MACE-MPA-0 (machine-learned potential) run on CaZnO2 [I41/amd] finished: energy of formation = -2.2 eV/atom